Computed values

- RuPt4Pd(110) surface [P4/mmm], film 7.7 angstroms in thickness: DFT-PBEsol work function 5.54 eV
- Mg4Cu2Zn(0001) surface [R-3m], film 21.1 angstroms in thickness: DFT (LDA) work function 3.51 eV
- CrAl2, (001) film, about 12 Å thick: DFT-PBEsol work function 4.58 eV
- Ta4NbW(110) surface [P4/mmm], film 9.2 angstroms in thickness: HISS+SOC work function 5.02 eV
- SrPdAuAs2, (100) slab, slab thickness of about 9 Å, indexed in the ordered cell, Au atoms nearest the surface replaced with Cd: DFT-PBEsol work function 3.87 eV
- Hf4TiN5(110) surface [I4/m], film 10.0 angstroms in thickness: DFT-PBEsol work function 2.75 eV
- Hf2ZrNi(110) surface [P4/mmm], film 4.5 angstroms in thickness: WC work function 3.51 eV
- CrTiZrN3(110) surface [I4mm], film 4.3 angstroms in thickness: DFT-PBEsol work function 2.68 eV
- YNi4As2(001) surface [P42/mnm], film 7.5 angstroms in thickness: DFT (LDA) work function 4.57 eV
- Y6RuRh5(010) surface [Cmmm], film 14.3 angstroms in thickness: r2SCAN+SOC work function 3.56 eV
- TaVMo(100) surface [P4/nmm], film 4.7 angstroms in thickness: DFT-HSE06 work function 3.70 eV
- ZrAuGa [P-6m2], (11-20) surface, 8.7 Å film: DFT-r2SCAN work function 4.44 eV